First-principles data

BEEF-vdW gives a neutral scandium interstitial in monoclinic Sc₆InS₄ (No. 11) (44-atom simulation cell) a density of states within about 0.4 eV of the Fermi level of 0.638 states/eV per atom.